[r²SCAN] MnAu4Zn3 [I4/mmm]: net magnetic moment = 0.54 μB/atom